Calculated properties

Crystal	Space group	Case	Method	Calculated band gap [eV]
PtSbSe	P3m1	(11-20) face, 7.8 Å slab	DFT-r2SCAN	0.00
Mg2HgZnSe4	I-42m	-	DFT-HSE06	2.10